Relaxed structures from a DFT study of these cases:
- SiH3(NSi2H6) adsorbed on a full inhibitor layer of butanethiol (bound by BuSH → C4H9S* + ½ H2; 5.6 per nm²) on bare TiN(100)
- the reaction [C4H9S]* + SiH3(NSi2H6) → NSi2H6* + [C4H9S]SiH3 at a full inhibitor layer of butanethiol (bound by BuSH → C4H9S* + ½ H2; 5.6 per nm²) on bare TiN(100)
- the reaction SiH3(NSi2H6) → SiH3* + NSi2H6* at a full inhibitor layer of butanethiol (bound by BuSH → C4H9S* + ½ H2; 5.6 per nm²) on bare TiN(100)
- SiH3(NSi2H6) adsorbed on a full inhibitor layer of butanethiol (bound by BuSH → C4H9S* + ½ H2; 5.6 per nm²), less one molecule per cell, on bare TiN(100)
- the reaction SiH3(NSi2H6) → SiH2(NSi2H6)* + H* at a full inhibitor layer of butanethiol (bound by BuSH → C4H9S* + ½ H2; 5.6 per nm²), less one molecule per cell, on bare TiN(100)
- the reaction [C4H9S]* + SiH3(NSi2H6) → NSi2H6* + [C4H9S]SiH3 at a full inhibitor layer of butanethiol (bound by BuSH → C4H9S* + ½ H2; 5.6 per nm²), less one molecule per cell, on bare TiN(100)

They can include metastable forms and reference structures, such as a clean host or a free molecule. Learned potentials proposed many of the starting structures, and made any amorphous part.

A slab (C36H90N81S9Si3Ti80), relaxed in r2SCAN+rVV10 with the first 80 atoms held:
299
Lattice="13.3585 0 0 0 13.3585 0 0 0 30" pbc="T T F"
N 0 0 6
N 6.679 0 6
Ti 4.676 0.668 6
Ti 11.355 0.668 6
N 2.672 1.336 6
N 9.351 1.336 6
Ti 0.668 2.004 6
Ti 7.347 2.004 6
N 5.343 2.672 6
N 12.023 2.672 6
Ti 3.34 3.34 6
Ti 10.019 3.34 6
N 1.336 4.008 6
N 8.015 4.008 6
Ti 6.011 4.676 6
Ti 12.691 4.676 6
N 4.008 5.343 6
N 10.687 5.343 6
Ti 2.004 6.011 6
Ti 8.683 6.011 6
N 0 6.679 6
N 6.679 6.679 6
Ti 4.676 7.347 6
Ti 11.355 7.347 6
N 2.672 8.015 6
N 9.351 8.015 6
Ti 0.668 8.683 6
Ti 7.347 8.683 6
N 5.343 9.351 6
N 12.023 9.351 6
Ti 3.34 10.019 6
Ti 10.019 10.019 6
N 1.336 10.687 6
N 8.015 10.687 6
Ti 6.011 11.355 6
Ti 12.691 11.355 6
N 4.008 12.023 6
N 10.687 12.023 6
Ti 2.004 12.691 6
Ti 8.683 12.691 6
Ti 0 0 8.112
Ti 6.679 0 8.112
N 4.676 0.668 8.112
N 11.355 0.668 8.112
Ti 2.672 1.336 8.112
Ti 9.351 1.336 8.112
N 0.668 2.004 8.112
N 7.347 2.004 8.112
Ti 5.343 2.672 8.112
Ti 12.023 2.672 8.112
N 3.34 3.34 8.112
N 10.019 3.34 8.112
Ti 1.336 4.008 8.112
Ti 8.015 4.008 8.112
N 6.011 4.676 8.112
N 12.691 4.676 8.112
Ti 4.008 5.343 8.112
Ti 10.687 5.343 8.112
N 2.004 6.011 8.112
N 8.683 6.011 8.112
Ti 0 6.679 8.112
Ti 6.679 6.679 8.112
N 4.676 7.347 8.112
N 11.355 7.347 8.112
Ti 2.672 8.015 8.112
Ti 9.351 8.015 8.112
N 0.668 8.683 8.112
N 7.347 8.683 8.112
Ti 5.343 9.351 8.112
Ti 12.023 9.351 8.112
N 3.34 10.019 8.112
N 10.019 10.019 8.112
Ti 1.336 10.687 8.112
Ti 8.015 10.687 8.112
N 6.011 11.355 8.112
N 12.691 11.355 8.112
Ti 4.008 12.023 8.112
Ti 10.687 12.023 8.112
N 2.004 12.691 8.112
N 8.683 12.691 8.112
Ti 4.68 0.654 10.232
Ti 11.366 0.661 10.225
N 2.672 1.339 10.239
Ti 7.36 2.009 10.226
N 12.019 2.671 10.245
N 1.326 4.007 10.235
Ti 6 4.672 10.242
Ti 12.669 4.685 10.235
N 10.683 5.339 10.216
Ti 1.984 6.013 10.229
Ti 8.698 6.01 10.22
Ti 4.681 7.344 10.225
Ti 11.335 7.337 10.22
Ti 0.675 8.693 10.224
Ti 7.331 8.672 10.233
Ti 3.332 10.009 10.232
Ti 10.035 10.03 10.22
Ti 6.029 11.364 10.22
Ti 12.684 11.352 10.228
Ti 2.017 12.683 10.216
Ti 8.673 12.685 10.234
N 6.683 0.008 10.262
N 9.36 1.331 10.28
Ti 0.653 1.998 10.253
N 5.343 2.665 10.271
Ti 10.025 3.341 10.257
Ti 3.34 3.35 10.254
N 8.014 4.012 10.275
N 3.996 5.347 10.273
N 6.681 6.667 10.269
N 13.346 6.689 10.267
N 2.673 8.007 10.266
N 9.341 8.027 10.264
N 12.027 9.344 10.266
N 5.338 9.357 10.265
N 1.333 10.69 10.264
N 8.021 10.674 10.268
N 4.017 12.011 10.268
N 10.684 12.026 10.26
N 0.01 13.35 10.272
N 8.722 6.049 12.243
N 6.077 11.384 12.25
N 2.067 12.708 12.236
N 4.645 0.641 12.32
N 11.404 0.671 12.258
Ti 2.672 1.357 12.265
N 7.392 2.038 12.262
Ti 5.349 2.648 12.325
Ti 12.021 2.664 12.327
Ti 1.314 4.014 12.26
N 5.939 4.646 12.291
N 12.685 4.689 12.345
N 1.925 6 12.282
N 11.291 7.346 12.253
N 4.732 7.373 12.254
N 7.279 8.647 12.289
N 0.724 8.712 12.268
N 3.279 9.988 12.292
N 10.077 10.045 12.258
N 12.638 11.324 12.295
N 8.631 12.659 12.293
Ti 6.683 0.022 12.409
Ti 9.362 1.295 12.356
N 0.669 1.992 12.368
N 3.335 3.346 12.408
N 10.009 3.334 12.399
Ti 8.024 4.024 12.387
Ti 3.983 5.354 12.373
Ti 10.695 5.352 12.398
Ti 6.691 6.643 12.379
Ti 13.328 6.717 12.371
Ti 2.679 7.989 12.368
Ti 9.335 8.043 12.373
Ti 12.042 9.333 12.372
Ti 5.338 9.365 12.37
Ti 1.341 10.708 12.384
Ti 8.032 10.669 12.366
Ti 4.039 11.999 12.365
Ti 10.688 12.028 12.4
Ti 0.023 13.32 12.362
H 10.756 5.491 14.111
H 1.157 4.093 14.319
H 2.27 1.387 14.362
S 7.594 5.386 14.531
S 3.632 6.812 14.518
S 12.911 8.123 14.545
S 8.926 9.413 14.518
S 4.976 10.765 14.504
S 1.022 12.089 14.524
S 6.629 1.222 14.625
S 10.395 13.183 14.583
S 12.091 2.423 14.955
H 5.387 4.589 15.097
H 10.482 4.188 15.212
H 1.428 6.206 15.211
H 10.694 7.426 15.19
H 6.747 8.585 15.155
H 2.808 10.003 15.247
H 3.902 2.863 15.335
H 9.813 2.558 15.411
H 12.279 11.306 15.422
Si 0.347 3.688 15.51
H 8.341 12.299 15.487
Si 2.767 1.969 15.646
C 6.33 4.698 15.643
H 4.825 0.049 15.715
C 10.622 3.227 15.717
C 2.395 6.232 15.717
C 11.659 7.474 15.699
C 7.708 8.702 15.668
C 3.793 10.107 15.716
C 13.293 11.421 15.816
H 6.666 3.697 15.922
H 11.94 6.444 15.928
H 8.062 7.7 15.92
C 9.337 12.493 15.893
C 5.817 0.382 16.024
H 2.675 5.216 16.013
H 4.138 9.105 15.976
H 0.306 10.422 16.062
H 13.188 4.881 16.192
H 9.763 11.53 16.187
H 6.375 12.824 16.23
H 3.129 0.853 16.531
N 1.487 2.816 16.454
H 5.712 6.536 16.559
H 1.919 8.107 16.629
H 7.151 10.533 16.649
H 8.848 1.051 16.668
H 3.279 11.961 16.666
H 11.123 9.266 16.762
H 12.833 13.281 16.787
C 6.14 5.578 16.869
C 2.304 7.131 16.94
C 7.552 9.55 16.922
C 3.727 11.001 16.946
H 5.188 2.175 17.033
C 11.555 8.283 16.981
C 13.32 12.33 17.036
C 9.283 0.123 17.052
C 10.668 3.373 17.224
H 9.149 4.882 17.228
C 5.763 1.271 17.258
H 7.12 5.798 17.307
H 3.308 7.297 17.343
H 4.745 11.216 17.289
H 1.003 12.568 17.281
H 10.308 0.358 17.362
H 8.527 3.255 17.384
H 12.555 8.463 17.394
H 8.54 9.722 17.365
H 6.774 1.625 17.489
H 11.466 4.066 17.517
H 4.275 4.704 17.506
H 5.652 8.738 17.514
H 0.399 6.407 17.633
H 9.697 7.395 17.61
H 10.888 2.414 17.705
C 9.332 3.92 17.719
H 1.915 10.167 17.741
C 5.262 4.928 17.932
H 7.571 12.511 17.92
C 1.411 6.547 18.03
C 10.705 7.547 18.014
C 6.645 8.888 17.954
H 11.612 11.458 18.002
C 2.933 10.375 18.085
Si 1.378 2.661 18.185
H 5.699 3.964 18.21
H 11.124 6.543 18.16
H 7.029 7.889 18.178
C 12.651 11.695 18.249
H 4.134 0.301 18.281
H 1.782 5.55 18.295
H 3.372 9.403 18.336
C 8.478 13.012 18.265
C 5.168 0.589 18.487
H 13.134 10.735 18.466
H 1.438 1.238 18.585
H 0.102 3.271 18.629
H 9.566 11.19 18.715
H 5.701 13.013 18.683
H 8.144 0.534 18.824
H 2.506 3.366 18.845
H 4.683 6.761 18.95
H 0.944 8.398 19.065
H 6.197 10.703 19.062
H 2.464 12.226 19.115
C 9.277 4.076 19.231
C 5.103 5.78 19.184
H 10.184 9.256 19.246
C 6.525 9.677 19.249
C 9.226 12.097 19.218
H 12.219 0.185 19.303
C 1.345 7.406 19.286
C 2.887 11.243 19.334
C 10.629 8.265 19.354
C 12.706 12.581 19.485
H 4.635 2.385 19.585
H 8.312 4.473 19.553
H 10.054 4.758 19.586
H 10.101 12.598 19.631
C 5.215 1.471 19.727
H 9.426 3.115 19.731
H 6.07 5.949 19.666
H 2.337 7.542 19.723
H 3.889 11.4 19.741
H 11.626 8.399 19.782
H 7.487 9.728 19.764
H 0.379 12.787 19.773
H 4.446 5.3 19.914
H 5.805 9.217 19.93
H 6.242 1.767 19.961
H 0.705 6.949 20.044
H 10.026 7.707 20.074
H 2.275 10.784 20.115
H 8.59 11.792 20.05
H 12.212 12.111 20.338
H 4.81 0.952 20.599

A slab (C36H81N80S9Ti80), relaxed in r2SCAN+rVV10 with the first 80 atoms held:
286
Lattice="13.3585 0 0 0 13.3585 0 0 0 27.5" pbc="T T F"
N 0 0 6
N 6.679 0 6
Ti 4.676 0.668 6
Ti 11.355 0.668 6
N 2.672 1.336 6
N 9.351 1.336 6
Ti 0.668 2.004 6
Ti 7.347 2.004 6
N 5.343 2.672 6
N 12.023 2.672 6
Ti 3.34 3.34 6
Ti 10.019 3.34 6
N 1.336 4.008 6
N 8.015 4.008 6
Ti 6.011 4.676 6
Ti 12.691 4.676 6
N 4.008 5.343 6
N 10.687 5.343 6
Ti 2.004 6.011 6
Ti 8.683 6.011 6
N 0 6.679 6
N 6.679 6.679 6
Ti 4.676 7.347 6
Ti 11.355 7.347 6
N 2.672 8.015 6
N 9.351 8.015 6
Ti 0.668 8.683 6
Ti 7.347 8.683 6
N 5.343 9.351 6
N 12.023 9.351 6
Ti 3.34 10.019 6
Ti 10.019 10.019 6
N 1.336 10.687 6
N 8.015 10.687 6
Ti 6.011 11.355 6
Ti 12.691 11.355 6
N 4.008 12.023 6
N 10.687 12.023 6
Ti 2.004 12.691 6
Ti 8.683 12.691 6
Ti 0 0 8.112
Ti 6.679 0 8.112
N 4.676 0.668 8.112
N 11.355 0.668 8.112
Ti 2.672 1.336 8.112
Ti 9.351 1.336 8.112
N 0.668 2.004 8.112
N 7.347 2.004 8.112
Ti 5.343 2.672 8.112
Ti 12.023 2.672 8.112
N 3.34 3.34 8.112
N 10.019 3.34 8.112
Ti 1.336 4.008 8.112
Ti 8.015 4.008 8.112
N 6.011 4.676 8.112
N 12.691 4.676 8.112
Ti 4.008 5.343 8.112
Ti 10.687 5.343 8.112
N 2.004 6.011 8.112
N 8.683 6.011 8.112
Ti 0 6.679 8.112
Ti 6.679 6.679 8.112
N 4.676 7.347 8.112
N 11.355 7.347 8.112
Ti 2.672 8.015 8.112
Ti 9.351 8.015 8.112
N 0.668 8.683 8.112
N 7.347 8.683 8.112
Ti 5.343 9.351 8.112
Ti 12.023 9.351 8.112
N 3.34 10.019 8.112
N 10.019 10.019 8.112
Ti 1.336 10.687 8.112
Ti 8.015 10.687 8.112
N 6.011 11.355 8.112
N 12.691 11.355 8.112
Ti 4.008 12.023 8.112
Ti 10.687 12.023 8.112
N 2.004 12.691 8.112
N 8.683 12.691 8.112
Ti 4.69 0.654 10.212
Ti 11.372 0.676 10.224
N 2.67 1.338 10.237
Ti 0.635 1.996 10.218
Ti 7.36 2.023 10.243
Ti 10.035 3.314 10.249
Ti 3.352 3.355 10.248
Ti 5.999 4.663 10.236
Ti 12.689 4.677 10.22
N 10.681 5.343 10.241
Ti 1.986 6.019 10.224
Ti 8.67 6.02 10.214
Ti 4.687 7.335 10.236
Ti 11.341 7.366 10.221
Ti 0.676 8.691 10.223
Ti 7.33 8.678 10.234
Ti 3.331 10 10.231
Ti 10.023 10.03 10.22
Ti 6.025 11.357 10.222
Ti 12.676 11.351 10.236
Ti 2.015 12.67 10.206
Ti 8.676 12.697 10.245
N 6.684 0.011 10.268
N 9.359 1.329 10.279
N 5.345 2.665 10.269
N 12.023 2.678 10.253
N 1.335 4.003 10.251
N 8.02 4.012 10.277
N 3.997 5.346 10.273
N 6.676 6.668 10.272
N 13.345 6.688 10.261
N 2.675 8.002 10.27
N 9.339 8.029 10.262
N 5.336 9.353 10.268
N 12.025 9.351 10.266
N 1.329 10.688 10.264
N 8.019 10.682 10.269
N 4.016 12.005 10.258
N 10.682 12.035 10.271
N 0.01 13.345 10.272
N 4.616 0.619 12.236
N 11.433 0.685 12.243
Ti 2.68 1.337 12.216
Ti 10.683 5.343 12.226
N 8.73 6.052 12.246
N 2.073 12.705 12.231
N 0.699 1.981 12.331
N 7.418 2.036 12.303
Ti 1.314 4.012 12.261
N 5.942 4.64 12.301
N 12.678 4.722 12.313
N 1.917 5.988 12.277
N 11.279 7.334 12.273
N 4.727 7.372 12.276
N 0.72 8.711 12.261
N 7.279 8.651 12.294
N 3.273 9.981 12.287
N 10.075 10.055 12.255
N 12.626 11.327 12.3
N 6.069 11.384 12.258
N 8.613 12.663 12.295
Ti 6.664 0.037 12.367
Ti 9.388 1.327 12.39
Ti 5.34 2.664 12.38
N 3.33 3.333 12.432
N 10.03 3.342 12.406
Ti 8.022 4.021 12.394
Ti 3.987 5.34 12.389
Ti 6.697 6.644 12.377
Ti 13.331 6.71 12.367
Ti 2.682 7.976 12.368
Ti 9.331 8.057 12.369
Ti 12.036 9.329 12.368
Ti 5.335 9.365 12.378
Ti 1.331 10.709 12.373
Ti 8.023 10.676 12.374
Ti 4.029 11.979 12.355
Ti 10.677 12.043 12.385
Ti 0.028 13.325 12.38
Ti 12.075 2.669 12.46
S 10.254 0.088 14.51
S 6.016 1.447 14.515
S 7.663 5.383 14.541
S 3.582 6.653 14.53
S 12.935 8.065 14.519
S 8.932 9.473 14.52
S 4.923 10.76 14.516
S 0.959 12.129 14.496
H 3.865 0.368 14.675
S 12.614 2.784 14.787
H 11.018 4.579 15.098
H 1.389 5.802 15.099
H 10.73 7.271 15.138
H 2.745 9.911 15.134
H 8.04 12.667 15.123
H 10.259 2.992 15.168
H 5.514 4.523 15.206
H 6.751 8.66 15.159
H 12.128 11.381 15.191
C 4.536 0.868 15.389
H 3.466 2.737 15.405
C 11.128 3.564 15.504
C 2.334 5.925 15.641
C 6.465 4.687 15.724
C 11.687 7.387 15.661
C 7.706 8.794 15.679
C 3.694 10.059 15.662
C 13.092 11.521 15.693
C 8.953 12.931 15.669
H 2.688 4.931 15.928
H 4.058 9.07 15.949
H 8.354 1.578 16.046
H 6.841 3.707 16.028
H 12.029 6.393 15.966
H 8.059 7.8 15.964
H 0.074 10.536 16.025
H 4.858 0.09 16.086
C 3.796 1.974 16.124
H 1.921 0.928 16.174
H 9.302 12.028 16.175
H 12.591 0.091 16.497
H 1.776 7.785 16.54
H 11.126 9.259 16.546
C 8.689 0.72 16.636
H 5.871 6.555 16.592
H 7.117 10.648 16.6
H 3.028 11.884 16.569
H 4.482 2.475 16.815
C 2.594 1.419 16.884
C 6.274 5.595 16.927
C 2.147 6.808 16.866
C 11.534 8.296 16.874
C 7.533 9.68 16.904
C 3.503 10.949 16.881
C 12.968 12.487 16.861
H 1.414 3.23 16.983
C 11.153 3.608 17.022
H 9.632 1.011 17.113
H 9.016 3.501 17.195
H 9.645 5.129 17.187
H 3.126 6.983 17.329
H 12.527 8.501 17.29
H 8.516 9.881 17.345
H 4.485 11.213 17.293
H 0.607 12.678 17.274
H 6.819 13.207 17.264
H 11.353 2.6 17.403
H 11.984 4.235 17.37
H 7.251 5.8 17.384
H 4.364 4.804 17.52
H 0.213 6.07 17.45
H 5.657 8.814 17.494
H 2.945 0.639 17.57
C 9.831 4.125 17.58
H 9.651 7.505 17.555
H 1.683 10.022 17.556
H 11.066 11.766 17.568
C 7.653 0.4 17.714
C 1.829 2.479 17.659
C 1.2 6.217 17.904
C 6.632 9.028 17.948
C 5.345 4.986 17.973
C 10.651 7.698 17.961
C 2.667 10.28 17.966
C 12.069 11.951 17.969
H 7.23 1.34 18.086
H 0.99 2.041 18.205
H 1.55 5.222 18.195
H 7.053 8.057 18.225
H 3.135 9.33 18.248
H 5.73 4.003 18.27
H 11.054 6.721 18.253
H 12.447 10.977 18.303
H 2.477 2.983 18.383
H 8.666 12.025 18.552
H 11.593 0.517 18.846
H 4.795 6.851 18.94
H 0.732 8.099 18.886
H 10.154 9.578 18.928
C 8.238 12.976 18.881
H 6.03 10.854 18.954
H 2.006 12.096 18.954
C 9.792 4.134 19.101
C 1.074 7.094 19.144
C 5.187 5.866 19.206
C 10.548 8.593 19.189
C 6.442 9.872 19.199
C 2.499 11.153 19.201
C 11.989 12.904 19.153
H 9.036 0.189 19.361
H 9.914 3.123 19.5
H 8.843 4.527 19.475
H 10.595 4.749 19.516
H 2.04 7.198 19.646
H 11.53 8.744 19.644
H 3.469 11.394 19.643
H 7.485 12.751 19.638
H 12.981 13.074 19.581
H 6.148 6.022 19.703
H 7.394 10.035 19.71
H 4.504 5.419 19.932
H 0.367 6.673 19.862
H 9.891 8.159 19.946
H 5.762 9.388 19.904
H 11.345 12.514 19.943
H 1.899 10.655 19.966

A slab (C36H90N81S9Si3Ti80), relaxed in r2SCAN+rVV10 with the first 80 atoms held:
299
Lattice="13.3585 0 0 0 13.3585 0 0 0 30" pbc="T T F"
N 0 0 6
N 6.679 0 6
Ti 4.676 0.668 6
Ti 11.355 0.668 6
N 2.672 1.336 6
N 9.351 1.336 6
Ti 0.668 2.004 6
Ti 7.347 2.004 6
N 5.343 2.672 6
N 12.023 2.672 6
Ti 3.34 3.34 6
Ti 10.019 3.34 6
N 1.336 4.008 6
N 8.015 4.008 6
Ti 6.011 4.676 6
Ti 12.691 4.676 6
N 4.008 5.343 6
N 10.687 5.343 6
Ti 2.004 6.011 6
Ti 8.683 6.011 6
N 0 6.679 6
N 6.679 6.679 6
Ti 4.676 7.347 6
Ti 11.355 7.347 6
N 2.672 8.015 6
N 9.351 8.015 6
Ti 0.668 8.683 6
Ti 7.347 8.683 6
N 5.343 9.351 6
N 12.023 9.351 6
Ti 3.34 10.019 6
Ti 10.019 10.019 6
N 1.336 10.687 6
N 8.015 10.687 6
Ti 6.011 11.355 6
Ti 12.691 11.355 6
N 4.008 12.023 6
N 10.687 12.023 6
Ti 2.004 12.691 6
Ti 8.683 12.691 6
Ti 0 0 8.112
Ti 6.679 0 8.112
N 4.676 0.668 8.112
N 11.355 0.668 8.112
Ti 2.672 1.336 8.112
Ti 9.351 1.336 8.112
N 0.668 2.004 8.112
N 7.347 2.004 8.112
Ti 5.343 2.672 8.112
Ti 12.023 2.672 8.112
N 3.34 3.34 8.112
N 10.019 3.34 8.112
Ti 1.336 4.008 8.112
Ti 8.015 4.008 8.112
N 6.011 4.676 8.112
N 12.691 4.676 8.112
Ti 4.008 5.343 8.112
Ti 10.687 5.343 8.112
N 2.004 6.011 8.112
N 8.683 6.011 8.112
Ti 0 6.679 8.112
Ti 6.679 6.679 8.112
N 4.676 7.347 8.112
N 11.355 7.347 8.112
Ti 2.672 8.015 8.112
Ti 9.351 8.015 8.112
N 0.668 8.683 8.112
N 7.347 8.683 8.112
Ti 5.343 9.351 8.112
Ti 12.023 9.351 8.112
N 3.34 10.019 8.112
N 10.019 10.019 8.112
Ti 1.336 10.687 8.112
Ti 8.015 10.687 8.112
N 6.011 11.355 8.112
N 12.691 11.355 8.112
Ti 4.008 12.023 8.112
Ti 10.687 12.023 8.112
N 2.004 12.691 8.112
N 8.683 12.691 8.112
Ti 4.684 0.677 10.235
Ti 11.368 0.676 10.209
N 2.671 1.333 10.226
Ti 0.657 2.009 10.249
Ti 7.353 2.017 10.2
Ti 10.011 3.332 10.229
Ti 5.997 4.648 10.246
Ti 12.698 4.69 10.221
N 4.001 5.347 10.237
Ti 1.993 6.024 10.246
Ti 8.691 6.02 10.212
Ti 11.344 7.348 10.234
Ti 4.66 7.353 10.233
Ti 0.695 8.688 10.234
Ti 7.325 8.678 10.234
Ti 3.324 10.002 10.228
Ti 10.026 10.024 10.214
Ti 12.675 11.349 10.227
Ti 6.013 11.352 10.211
Ti 2.025 12.681 10.21
Ti 8.673 12.679 10.223
N 6.681 0.001 10.259
N 9.355 1.325 10.265
N 5.34 2.661 10.288
N 12.018 2.684 10.265
Ti 3.35 3.329 10.264
N 1.341 4.009 10.267
N 8.014 4.021 10.257
N 10.687 5.339 10.26
N 6.671 6.671 10.27
N 13.351 6.696 10.275
N 2.67 8.012 10.268
N 9.34 8.026 10.263
N 12.028 9.344 10.262
N 5.332 9.353 10.277
N 1.328 10.693 10.262
N 8.016 10.676 10.259
N 4.016 12.014 10.263
N 10.682 12.032 10.257
N 0.007 13.351 10.263
N 11.412 0.701 12.242
Ti 2.647 1.255 12.244
N 7.422 2.03 12.217
N 8.73 6.05 12.235
N 10.074 10.051 12.247
N 6.074 11.371 12.237
N 4.648 0.634 12.322
N 0.647 1.99 12.345
N 9.954 3.313 12.286
Ti 1.23 4.023 12.345
N 5.972 4.642 12.266
N 12.722 4.726 12.283
Ti 4.02 5.417 12.258
N 1.975 6.013 12.342
N 11.272 7.321 12.278
N 7.271 8.648 12.285
N 0.72 8.721 12.279
N 3.287 10.012 12.288
N 12.62 11.329 12.292
N 8.631 12.65 12.288
N 2.056 12.693 12.252
Ti 13.344 13.32 12.346
Ti 9.364 1.305 12.361
Ti 11.979 2.693 12.367
Ti 8.024 4.065 12.356
Ti 10.714 5.322 12.368
Ti 6.694 6.667 12.378
Ti 13.342 6.746 12.383
N 4.69 7.348 12.352
Ti 9.327 8.036 12.361
Ti 5.311 9.362 12.369
Ti 12.019 9.354 12.365
Ti 1.336 10.73 12.371
Ti 8.026 10.665 12.363
Ti 4.051 12 12.391
Ti 10.672 12.048 12.368
Ti 6.692 13.346 12.363
Ti 5.477 2.593 12.545
N 3.331 3.312 12.469
Ti 2.666 8.027 12.534
H 5.039 3.23 14.127
H 2.397 1.171 14.269
Si 3.483 3.609 14.252
H 3.816 5.088 14.324
S 10.364 0.055 14.509
S 6.641 1.359 14.527
N 1.651 3.621 14.507
S 11.513 4.082 14.549
S 7.672 5.552 14.502
S 12.785 8.214 14.503
S 8.878 9.517 14.491
S 4.961 11.098 14.546
S 0.899 12.131 14.54
S 3.33 7.691 14.85
H 13.268 1.592 14.904
Si 1.328 1.957 15.011
H 9.32 3.226 15.009
H 10.573 7.438 15.131
H 6.654 8.805 15.141
H 0.457 5.874 15.25
H 12.103 11.337 15.281
H 8.257 12.583 15.343
H 5.591 4.751 15.432
H 2.81 10.486 15.375
H 4.562 0.722 15.556
H 3.705 2.961 15.589
C 10.228 3.353 15.608
C 11.529 7.563 15.65
C 7.616 8.92 15.655
Si 1.156 4.706 15.799
C 6.597 4.916 15.821
C 3.774 10.67 15.849
C 13.072 11.5 15.763
C 9.251 12.734 15.777
C 5.592 0.817 15.91
H 10.577 2.353 15.863
H 11.866 6.567 15.952
H 7.936 7.924 15.964
H 9.64 11.747 16.039
H 7.007 3.941 16.095
H 1.304 7.372 16.099
H 0.083 10.521 16.079
H 5.926 13.167 16.161
C 2.202 7.964 16.256
H 1.869 9.003 16.258
H 4.133 9.724 16.253
H 1.783 1.752 16.414
H 2.397 5.108 16.508
H 11.03 9.455 16.533
H 7.033 10.794 16.526
H 12.438 -0.001 16.642
H 9.587 5.165 16.563
H 3.159 12.6 16.583
H 8.745 1.239 16.717
H 0.335 3.956 16.776
H 6.001 6.753 16.756
H 5.261 2.717 16.855
C 9.915 4.164 16.859
C 11.381 8.472 16.862
C 7.485 9.851 16.852
C 9.197 0.282 16.999
C 6.539 5.84 17.027
C 3.627 11.687 16.967
C 12.946 12.439 16.955
C 5.673 1.741 17.118
H 8.484 10.094 17.229
H 10.218 0.505 17.324
H 9.052 3.684 17.344
H 7.556 6.138 17.312
H 12.368 8.624 17.316
H 4.614 11.965 17.342
H 0.587 12.732 17.295
H 6.722 1.909 17.384
H 12.034 2.357 17.518
H 11.862 4.869 17.453
H 3.282 6.613 17.547
H 9.439 7.771 17.461
C 2.831 7.608 17.593
H 5.69 8.924 17.584
H 1.81 10.834 17.746
H 3.646 8.299 17.829
H 11.177 11.537 17.777
H 7.4 12.808 17.835
C 11.049 4.268 17.875
H 4.847 4.881 17.937
C 10.429 7.905 17.909
H 3.895 0.937 17.997
C 6.665 9.233 17.978
C 2.799 11.123 18.119
C 12.19 11.789 18.109
C 5.869 5.166 18.216
H 10.77 6.907 18.197
C 8.423 13.026 18.158
C 4.913 1.178 18.314
C 11.592 2.927 18.34
H 7.157 8.315 18.312
H 6.394 4.23 18.432
H 12.669 10.834 18.356
H 8.866 12.058 18.416
H 1.005 6.901 18.475
H 3.271 10.201 18.472
H 5.37 0.228 18.612
H 10.679 4.821 18.744
C 1.78 7.646 18.7
H 1.275 8.62 18.68
H 10.791 2.321 18.77
H 9.974 9.785 18.9
H 5.955 11.079 18.882
H 2.174 13.013 18.999
H 11.661 0.267 19.132
H 12.365 3.051 19.102
H 8.027 1.555 19.158
C 10.323 8.78 19.151
C 6.467 10.157 19.172
H 4.324 3.029 19.277
H 5.297 6.96 19.296
C 2.645 12.074 19.298
C 8.397 0.555 19.396
C 12.126 12.663 19.352
C 4.85 2.104 19.519
C 5.842 6.03 19.468
H 11.295 8.887 19.638
H 7.425 10.439 19.615
H 3.616 12.318 19.735
H 13.127 12.866 19.739
H 9.397 0.666 19.82
H 6.858 6.293 19.78
H 5.848 2.372 19.876
H 9.627 8.359 19.88
H 5.869 9.676 19.95
H 2.849 6.42 20.131
C 2.355 7.393 20.085
H 2.031 11.626 20.082
H 11.549 12.185 20.147
H 7.751 0.138 20.172
H 4.32 1.627 20.347
H 5.363 5.511 20.301
H 3.098 8.151 20.345
H 1.578 7.415 20.852
